With r²SCAN+rVV10, we obtain for a 4-atom Rh cluster on α-cristobalite SiO2(101) with 4.9 F per nm² (lowest form found, unreacted with the surface) (remark: this method missed its lab check; rests on an intact structure that is metastable against reacting with the surface) a formation energy per atom relative to the bulk metal of 3.13 eV, a binding energy per atom relative to free atoms (positive = bound) of 2.65 eV and an E_frag (2 + 2 atoms, fragments adsorbed) of 4.53 eV.
Calculations on vacant O site near the boundary between non-crystalline HfO2 and non-crystalline InGa3Zn2O8 (0.7 Å into the amorphous InGa3Zn2O8 from interface 1, total charge +2, reaction: H in the O vacancy + H on a nearby anion → the vacancy + H2) with HSE06 (remark: one path at one site in one model; the H2 is bound to the site; the reactants have a lower arrangement; not checked against measurements) yield a ΔE‡ (forward) of 1.12 eV.
With r2SCAN, we obtain for HfO2 (T phase, P42/nmc symmetry) (in-plane cell vectors of the polar phase's (001) plane scaled by +1% biaxial strain, own orientation of lowest energy) (remark: not checked against measurements) a pseudocubic short-axis length of 5.039 Å, a median of the three pseudocubic lattice parameters of 5.080 Å and a long-axis lattice parameter of the pseudocubic cell of 5.299 Å.
With rev-vdW-DF2, we obtain for Ru(CO)2 adsorbed on Ru(0001) precovered with 11.8 O per nm² (1.02 nm² cell) a nearest-neighbour distance from adsorbate Ru to surface Ru of 2.65 Å, a longest Ru–C bond in the adsorbed species of 1.86 Å and a r(C–O) within the adsorbate of 1.15 Å.
With HSE06, we obtain for In on Si's site next to interstitial O in diamond cubic Si (Fd-3m) (charge 0, spin 1/2, about Cs symmetry, nucleus: Si with 1 O at 1.62 Å, 2 Si at 2.30 Å and 1 In at 2.65 Å, with the most spin) (remark: the isotropic part lacks core polarization) an isotropic part of the ²⁹Si hyperfine tensor of -115 MHz and a ²⁹Si anisotropic HFCC A_aniso (A∥ = A_iso + 2A_aniso) of -37.5 MHz.
With r2SCAN, we obtain for an O atom (bonded to 2 In, 1 Ga and 1 Zn; to 2 In and 1 Ga without the defect; 3.32 Å from the defect) at an O vacancy (charge 0; the missing O was bonded to 2 In and 1 Ga; nearest metals In at 1.5 Å, Ga at 1.9 Å, Zn at 3.0 Å, In at 3.1 Å and Ga at 3.4 Å) in InGaZnO4 (amorphous, low density, 4.75 g/cm³) (remark: not checked against measurements; a learned potential made the glass; includes a lasting rearrangement of the glass; with the core hole its sign may differ) an initial-state O 1s core-level shift (CLS) from the mean O binding energy in the defect-free film of -0.05 eV and an initial-state ΔBE(O 1s) vs. the same atom without the defect of 0.12 eV.
With r²SCAN on HSE06 geometries, we obtain for interstitial O in alpha-Al2O3 (R-3c) (charge +2, spin 1, about C1 symmetry, nucleus: O with 1 O at 1.33 Å and 1 Al at 1.87 Å, part of the defect and with the most spin) (remark: a lower, rearranged state exists; the ground state is unsure) a quadrupolar coupling constant χ of oxygen-17 of -12.9 MHz and a N↑ − N↓ in the atom's Voronoi cell of 0.660 electrons.
Calculations on interstitial Al in Pd2Al3 (P-3m1) with r2SCAN (remark: not checked against measurements) yield an effective defect formation energy in the stoichiometric compound at 300 °C of 0.62 eV.
Calculations on tetragonal (P42/nmc) HfO2 doped with Al on 6.25% of the cation sites, with compensating vacancies on 1.56% and uncompensated vacancies on 1.56% of the O sites (0 GPa, Hf30Al2O62 quasirandom supercell, single configuration) with HSE06 on r²SCAN+rVV10 geometries (remark: not checked against measurements; the tetragonal cell is distorted, and is tetragonal only on average) yield a calculated band gap (counting any defect levels) of 2.55 eV.
With HSE06, we obtain for a hole-induced peroxide defect (self-trapped holes, net charge +2) in amorphous In-Ga-Zn oxide of atomic ratio In:Ga:Zn = 1:1:2 (on atoms within a few Å of an O site at the top of the valence band, originally bonded to Zn at 1.93 Å, Zn at 1.97 Å, Zn at 1.98 Å, Zn at 2.04 Å, Fermi level at the conduction band minimum, against the perfect film) (remark: a learned potential made the glass; not checked against measurements, and a related check on crystals missed; one site in one model) a ΔEf (charge +2) of 3.47 eV.
With rev-vdW-DF2//r²SCAN+rVV10, we obtain for the reaction Ru(tmm)(CO)3 → Ru(tmm)(CO)2* + CO* (Ru(tmm)(CO)3 = tricarbonyl(trimethylenemethane)ruthenium) at a full inhibitor layer of pivalic acid (bound by tBuCOOH → C5H9O2* + ½ H2; 3.9 per nm²), less one molecule per cell, on bare TiN(100) (1.78 nm² cell) (remark: not checked against measurements; from a constrained structure, not a true saddle) a transition-state energy relative to the separated reactants of 2.34 eV, a surface reaction barrier starting from the adsorbed state of 2.66 eV and an increase in TS energy caused by the inhibitor, relative to the uninhibited surface, each at its best site of 2.64 eV.
Calculations on gaseous NiHBr (name: bromohydridonickel) with binary-encounter-Bethe (BEB) theory on Hartree-Fock orbitals with an ωB97M-V threshold (remark: not checked against measurements; Hartree-Fock's electronic state may differ from DFT's) yield a total electron impact ionisation cross-section at 100 eV of 7.35 Å², a total electron impact ionisation cross-section at 200 eV of 5.82 Å², a total electron impact ionisation cross-section at 500 eV of 3.54 Å² and a total electron impact ionisation cross-section at 1000 eV of 2.21 Å².
With ωB97M-V//ωB97X-D3(BJ), we obtain for the gas-phase release of a singly charged chlorine cation from AsCl2(NCO)⁺ to form AsCl(NCO) (remark: not checked against measurements) a reaction energy for dissociation at 0 K of 5.93 eV.
With HSE06, we obtain for Al atom adsorbed on the surface of a freestanding 1T-SnSe2 monolayer (remark: a shallow level, mostly set by the cell's size; depends on the cell's size; such values missed their lab check) a (+/0) defect level above the top of the valence band of 1.15 eV, a (+/0) defect level below the bottom of the conduction band of 0.37 eV and a (+1/0) charge transition level relative to the vacuum level of -5.43 eV.
With PBEsol ΔSCF on HSE06 geometries, we obtain for a Si atom (bonded to 1 O at 1.65 Å and 3 N at 1.65 to 1.75 Å; 1.6 Å from the defect's centre; 0.3 Å into the amorphous SiO2 from the interface) at an O vacancy (charge 0; 1.4 Å into the amorphous SiO2 from the interface) in a stack of SiO2-covered Si3N4 (remark: atoms' shifts narrowly missed their lab check; one small model of the interface; atoms move off their sites; the frozen core made Si's shifts 12% too large in test molecules) a Si 2p CLS vs. the same atom with the defect absent of -0.95 eV, an initial-state term of ΔEB(Si 2p) relative to the same atom in the defect-free model of -0.82 eV and a final-state contribution to the Si 2p core-level shift relative to the same atom without the defect of -0.13 eV.
With r2SCAN, we obtain for the complex formed by Cl on the O site and an O monovacancy (Cl_O–V_O) in magnesium oxide (Fm-3m) (lowest-energy structure on the migration pathway) (remark: a rival form or path lies close; a doubtful electronic state; not checked against measurements) a lowest principal value of the force dipole tensor at defect charge q = +1, Fermi level at the top of the valence band (positive when it dilates the crystal) of 14.2 eV, a second-largest principal value of the elastic dipole tensor Pij at q = +1 with the Fermi level at the valence band edge (positive sign for expansion) of 17.4 eV and an elastic dipole tensor, max. principal value (q = +1, EF at VBM, > 0 for expansion) of 17.4 eV.
With ωB97X-D3(BJ), we obtain for gaseous HfCpF⁺ (doublet, cation of: (cyclopentadienyl)fluorohafnium) a Hf partial atomic charge (Hirshfeld) of 1.00 e, a q_Hirshfeld(Cp) of 0.23 e, a F partial atomic charge (Hirshfeld) of -0.22 e, a spin population (Hirshfeld) of the hafnium atom of 0.87, a Hirshfeld spin density on the cyclopentadienyl ligand of 0.13 and a spin population (Hirshfeld) of the fluorine atom of 0.01.
With r2SCAN, we obtain for Ag3BO3 (R32) (r2SCAN structure) (remark: the lattice has imaginary phonons at 295 K in one or more functionals) a ballistic conductance per unit area across the (0001) plane of 0.0624 ×10¹⁵ S/m², a ballistic conductance per unit area across the (10-10) plane of 0.0580 ×10¹⁵ S/m², a ballistic conductance per unit area across the (11-20) plane of 0.0583 ×10¹⁵ S/m² and a ballistic conductance per unit area across the (10-11) plane of 0.0622 ×10¹⁵ S/m².
With PW6B95-D3(BJ)//ωB97X-D3(BJ), we obtain for the gas-phase complex formed by MoOF4 and SiH3NHSiH3 before they react to give MoO(N(SiH3)2)F3 with loss of HF (singlet; second reactant: a molecular model of an imide bridge; surface modeled: silicon nitride) (remark: not checked against measurements) a relative enthalpy at 298 K (vs. separated reactants) of -62.7 kJ/mol.
With rev-vdW-DF2//r²SCAN+rVV10, we obtain for the etch step (*N)2(*NH)TiF + HF(g) + H2O(g) → (*N)2TiF2···*NH2 + H2O(g) (HF adding across the Ti-N back bond (to *NH), with H2O as the proton's relay; Ti in place of the reacting Si atom) on β-Si3N4(0001) surface with 6.0 NH2 groups and 6.0 NH groups per nm² (1.50 nm² surface cell) (remark: r2SCAN+rVV10 missed its lab check on barriers; a lower path may exist) an E_act (adsorbed reactants → TS) of 0.83 eV, a transition-state energy relative to the separated reactants of -0.38 eV and a ΔE‡_rev (adsorbed products → TS) of 0.76 eV.
With ωB97M-V/C-PCM//B3LYP-D4, we obtain for the aqueous-phase hydrolysis of the Ge-Si linkage by water in the Ge(OH)3-SiH3 cluster representing SiGe (3 additional explicit water molecules, pure water, associative mechanism) (remark: this method missed its lab check; in ωB97M-V/SMD it lies below a neighboring minimum, so is no barrier from that side) a Gibbs free energy of the first transition state (Ge-O bond formation and 2 H transfers) relative to the separated reactants at 25 °C of 82.3 kJ/mol and a free energy of the third transition state (2 hydrogen transfers) relative to the isolated reactants at 25 °C of 177.0 kJ/mol.
With PBEsol, we obtain for wurtzite AlN doped with 33.3% In on the cation sites ((0001) growth plane, +1% biaxial strain, one quasi-random Al32In16N48 simulation cell, free of domain walls) (remark: not checked against measurements) an e33 of 1.47 C/m2, an e31 of -0.54 C/m2, an e15 of -0.34 C/m2 and an effective e31 of a clamped film of -1.04 C/m2.
With PBEsol ΔSCF on r²SCAN+rVV10 geometries, we obtain for a Cl atom (in Cl3Si; bonded to Si; one of 2 alike) of reacted SiCl4 (split into Cl3Si (on Cu) and Cl (on Cu)) on bare Cu(111) (coverage 1.14 per nm²) (remark: not checked against measurements; other products may be lower) a ΔBE(Cl 2p3/2) vs. Cl bonded to Si in SiCl4(g) (adsorbate-free surface work function Φ added) of -2.82 eV.